SiGe (F-43m) with Tl on 1.56% of the Si sites (3.7×10²⁰ cm⁻³) (ordered alloy, periodic array of neutral dopants, at the undoped r2SCAN lattice, no spin-orbit coupling) was studied in LAK on r2SCAN geometries (remark: the same calculation in HSE06 missed its lab check), where its calculated change in the band gap on doping (between the host-like band edges) equals -0.157 eV.
Within PBEsol on HSE06 geometries, a complex of an Y-on-Ti substitution and a N-on-O substitution in anatase TiO<sub>2</sub> (space group I4<sub>1</sub>/amd) (defect charge -1, electron spin 1/2, point symmetry close to C_2v) (remark: this charge is never the stable one) is found to have a net spin on all the N atoms of 0.76 electrons, a net spin on all the O atoms of 0.26 electrons, a net spin on all the Ti atoms of -0.03 electrons and a net spin on all the Y atoms of 0.01 electrons.
Within r2SCAN+SOC, orthorhombic LiIr<sub>3</sub> (space group Imm2) (remark: not checked against measurements) is found to have an electron-phonon coupling constant λ of 0.461, a transport electron-phonon coupling constant λ_tr (along a) of 0.501, a transport electron-phonon coupling constant λ_tr (along b) of 0.481, a transport electron-phonon coupling constant λ_tr (along c) of 0.492 and a logarithmic average phonon energy ω_log of 15.8 meV.
Within DFT-HSE06, a complex of a Ca-on-Y substitution and a Ca-on-Y substitution in cubic Y<sub>2</sub>O<sub>3</sub> (space group Ia-3) (charge -1, spin 1/2, on the Y site with 6 O at a mean 2.28 Å and the Y site with 6 O at a mean 2.28 Å, about C1 symmetry, nucleus: O with 2 Y at 2.29 to 2.32 Å and 2 Ca at 2.49 to 2.63 Å, with the most spin) (remark: this charge is never the stable one) is found to have a principal ¹⁷O hyperfine value (smallest in size) of 83.2 MHz, a principal ¹⁷O hyperfine value (middle in size) of 84.6 MHz, a principal ¹⁷O hyperfine value (largest in size) of -281 MHz and a core-polarization part of the isotropic ¹⁷O hyperfine coupling of 104 MHz.
Within r2SCAN+rVV10, zb-ZnO:Li,Sc with Li on 8.33% and Sc on 8.33% of cation sites (fully relaxed, single Zn<sub>40</sub>Li<sub>4</sub>Sc<sub>4</sub>O<sub>48</sub> SQS) (remark: not checked against measurements) is found to have an energy relative to the wurtzite phase of 12.6 meV per formula unit.
Within ωB97X-D3(BJ), gaseous Ni(OH)(dmamp)⁻ (doublet, anion of: (1-dimethylamino-2-methyl-2-propoxo)(hydroxo)nickel) is found to have a shortest Ni-O distance (center to ligand) of 1.892 Å, a longest Ni-O distance (center to ligand) of 1.949 Å, a Ni-N distance of 2.174 Å, a smallest N-Ni-O angle of 84 degrees, a largest N-Ni-O angle of 106 degrees and a O-Ni-O angle of 169 degrees.
Within DFT-r2SCAN, an O atom (bonded to 4 In; 3.54 Å from the defect) at an O vacancy (charge 0; the missing O was bonded to 4 In; nearest metals In at 1.7 Å, In at 2.4 Å, In at 2.5 Å, In at 2.8 Å and Zn at 3.7 Å) in amorphous In-Zn oxide (In:Zn = 2:1) (remark: such values missed their lab check; a learned potential made the glass; includes a lasting rearrangement of the glass) is found to have a quadrupole coupling C_Q of ¹⁷O of -2.52 MHz and a field-gradient asymmetry η of 0.88.
Within ωB97M-V/SMD//B3LYP-D4 with 12 explicit outer waters, the dissociation of [As(C<sub>3</sub>H<sub>2</sub>O<sub>4</sub>)(OH)<sub>4</sub>]⁻ in water into [AsO<sub>2</sub>(C<sub>3</sub>H<sub>2</sub>O<sub>4</sub>)(OH)]²⁻, H<sub>2</sub>O and H⁺ (ligand, in any protonation state: malonate) (remark: this method missed its lab check; the method's mean absolute error on like measurements is 1.6 log units) is found to have a pKa at 25 °C of 7.1 and a standard Gibbs energy of reaction at 25 °C of 40.6 kJ/mol.
Within rev-vdW-DF2, the band of the C-C stretch of CH3 bonded to C (one mode per cell) at the reacting site before the step Et* → CH2=CH2* + H* (earlier: Et is adsorbed alone) on bare Mo(110) surface (1.1 nm² supercell) is found to have a mean length of the stretching bonds of 1.522 Å.
Ir(CH<sub>2</sub>CHCH<sub>2</sub>)<sub>3</sub>* → Ir(CH<sub>2</sub>CHCH<sub>2</sub>)<sub>2</sub>* + CH<sub>2</sub>CHCH<sub>2</sub>* on Ir(111) precovered with 5.0 O atoms/nm² (1.61 nm² surface supercell) was studied in harmonic transition-state theory on rev-vdW-DF2 (remark: this method missed its lab check on clean surfaces' barriers; DFT didn't follow the whole path; may be too fast, as any rise to the separated fragments isn't counted), where its log10 of the forward rate constant in s⁻¹ (200 °C) equals 9.9, its log10 of the forward rate constant in s⁻¹ (300 °C) equals 10.4 and its log10 of the forward rate constant in s⁻¹ (400 °C) equals 10.8.
Within DFT-PBEsol, the polar Pca2₁ phase of Hf<sub>0.25</sub>Zr<sub>0.75</sub>O<sub>2</sub> with 6.25 cat.% Ga and compensating vacancies on 1.56% of O sites (fully relaxed, single Zr<sub>23</sub>Hf<sub>7</sub>Ga<sub>2</sub>O<sub>63</sub> SQS) (remark: not checked against measurements) is found to have a mean optical permittivity of 5.36.
The reaction HCl(g) → Cl(surface) + 1/2 H2(g) on asymmetric-dimer Si<sub>0.5</sub>Ge<sub>0.5</sub>(100)-p(2×2) dosed from the pristine state to 6.5 adsorbed Cl per nm² (surface unit cell of 1.23 nm²) was studied in HSE06//r2SCAN+rVV10 (remark: r2SCAN+rVV10 missed its lab check on metals; one random arrangement of the alloy), where its mean reaction energy (from zero up to this coverage) equals -1.36 eV.
Within DFT-r2SCAN, an O atom (bonded to 1 In and 3 Ga; 2.51 Å from the defect) at an O vacancy with one H 2.7 Å away (charge -1; as H on metal; the missing O was bonded to 1 In, 1 Ga and 1 Zn; the metals nearest to the vacant site are In at 1.3 Å, Ga at 1.6 Å, Zn at 2.7 Å, In at 3.1 Å and Ga at 3.4 Å) in amorphous InGaZnO4 (cooled at 270 K/ps) (remark: not checked against measurements; a learned potential made the glass; metals trap two of the electrons, and in HSE06 such forms are almost never as stable as charge +1; without the cell's charged background, about 0.2 eV higher per unit of positive charge; with the core hole its sign may differ) is found to have an initial-state O 1s binding-energy shift (relative to its element's mean in the defect-free film) of 0.65 eV and an initial-state O 1s binding-energy shift (relative to the same atom without the defect) of -0.21 eV.
An O atom (bonded to 2 Ga and 1 Zn; 2.65 Å from the defect) at interstitial H (charge -1; as a hydroxyl; nearest metals Zn at 2.5 Å, Ga at 2.5 Å, Zn at 2.6 Å, Ga at 2.7 Å and Zn at 2.8 Å) in a-GaZnO (Ga:Zn = 1:2) was studied in DFT-r2SCAN (remark: not checked against measurements; a learned potential made the glass; it may ionize in a larger cell; metals trap two of the electrons, and in HSE06 such forms are almost never as stable as charge +1; without the cell's charged background, about 0.2 eV higher per unit of positive charge; with the core hole its sign may differ), where its initial-state O 1s binding-energy shift (relative to its element's mean in the defect-free film) equals -0.31 eV and its initial-state O 1s binding-energy shift (relative to the same atom without the defect) equals -0.61 eV.
Within optB86b-vdW on r2SCAN geometries, dissolved K in Nb4N3 (space group I4/mmm) (rich limits set by the pure elements or spontaneous vacancies, ignoring other compounds) (remark: the same calculation in r2SCAN missed its lab check; this route is in doubt) is found to have an equilibrium activation energy of diffusion by Nb vacancies, from its most stable site (Nb-rich) of 5.42 eV and an equilibrium activation energy of diffusion by Nb vacancies, from its most stable site (N-rich) of 3.41 eV.
Within DFT-r2SCAN, Hf at the coincidence interface of Mo(110) with Ru(0001) (one solute atom per 1.05 nm², matched at 15:16 surface cells, rotated by 24.7°, Ru strained by 3% and 0.9%) (remark: not checked against measurements; an idealized interface, with no sites tried inside the Ru) is found to have a free-surface segregation energy from a substitutional site in bulk Mo (negative if bound) (solute on the Mo fracture surface) of -0.69 eV.
Within PW6B95-D3(BJ)//ωB97X-D3(BJ), the gas-phase ligand exchange Pt(CH3)2(CO)2 + SiCl(CH3)3 → Pt(CH3)Cl(CO)2 + Si(CH3)4 (remark: not checked against measurements) is found to have an activation enthalpy at 298 K (from separated reactants, singlet path) of 197.4 kJ/mol.
Within r2SCAN+rVV10, the reaction O-H* + Ta(NtBu)(NMe2)3 → O-Ta(NtBu)(NMe2)2* + HNMe2 (first ligand exchange) on hydroxylated α-Al<sub>2</sub>O<sub>3</sub>(0001), with 15.3 bridging OH per nm² (1.37 nm² surface cell) (remark: this method missed its lab check on barriers; a lower path may exist; includes a rearrangement after desorption) is found to have an overall barrier (largest rise from any state to a later one, desorption included) of 0.78 eV.
an Al vacancy near the interface of Si3N4 on the polar faces of Al0.25Ga0.75N (5.8 Å into the Al0.25Ga0.75N from interface 1, the metal face, (0001), of Al0.25Ga0.75N against Si3N4, at a site bonded to 4 N) was studied in HISS (remark: one site in one model; the same calculation in HSE06 missed its lab check), where its effective correlation energy U (charge -1) equals 0.57 eV and its effective correlation energy U (charge -2) equals 0.49 eV.
Ru(10-10) slab, initially bare, with H surface coverage of 1.1 atoms per square nanometre (surface unit cell of 0.92 nm²) was studied in rev-vdW-DF2//r2SCAN+rVV10 (remark: r2SCAN+rVV10 missed its lab check on level shifts; r2SCAN+rVV10's magnetism here may be an artefact), where its work function equals 5.11 eV and its change in work function from the unmodified surface equals 0.10 eV.
Within DFT-r2SCAN, F at the Σ3 (112)[1-10] coherent twin boundary in bcc W (substitutional at W site, 1.36 solute atoms/nm²) is found to have a shortest F-W distance of 2.12 Å, a Bader charge of the F solute of -0.79 e and an expansion normal to the boundary, relative to the clean one of -0.03 Å.
the reaction Ni(iPr-dad)2(g) + Si2H6(g) → NiSi2(s) + 2 iPr-dad(g) + 3 H2(g) (iPr-dad: 1,4-diisopropyl-1,4-diazabutadiene) was studied in ωB97M(2) with measured sublimation enthalpies and rev-vdW-DF2's formation energy of the solid (remark: the same calculation in ωB97M-V missed its lab check), where its reaction enthalpy at 298 K equals -1.07 eV.
The reaction ZrCl4 → ZrCl3* + Cl* (dissociative adsorption) on clean α-quartz SiO<sub>2</sub>(0001) with its dangling bonds closed by Si-O-Si linkages (1.44 nm² surface cell) was studied in transition-state theory on rev-vdW-DF2//r2SCAN+rVV10 (remark: r2SCAN+rVV10 missed its lab check on barriers; may be largely strain), where its log10 of the rate of crossing the barrier in s⁻¹ (from the gas at 1 Torr, per free site, 100 °C) equals -45.0, its log10 of the rate of crossing the barrier in s⁻¹ (from the gas at 1 Torr, per free site, 200 °C) equals -35.4, its log10 of the rate of crossing the barrier in s⁻¹ (from the gas at 1 Torr, per free site, 300 °C) equals -29.1, its log10 of the rate of crossing the barrier in s⁻¹ (from the gas at 1 Torr, per free site, 400 °C) equals -24.6, its log10 of the rate constant of crossing the barrier in s⁻¹ (from the adsorbed state, 100 °C) equals -37.9 and its log10 of the rate constant of crossing the barrier in s⁻¹ (from the adsorbed state, 200 °C) equals -27.4.
the surface reaction cyclo[C(CH<sub>2</sub>CH<sub>3</sub>)CH<sub>2</sub>CH<sub>2</sub>CH<sub>2</sub>CH<sub>2</sub>](ads) → cyclo[C(CH<sub>2</sub>CH<sub>3</sub>)CH<sub>2</sub>CH<sub>2</sub>CH<sub>2</sub>CH](ads) + H(ads) on Rh(100) was studied in rev-vdW-DF2 (remark: not checked against measurements), where its reaction energy (each species adsorbed separately) equals -0.59 eV.